Simulation summary

1. GaMe3 adsorbed on bare monoclinic WO3(001), molecular adsorption, coverage 0.92 nm⁻²: r2SCAN+rVV10 (remark: at best metastable, as a reacted form is lower in r2SCAN+rVV10) shortest bond from adsorbate Ga to surface O 2.19 Å, largest change in Ga-C bond length on adsorption 0.047 Å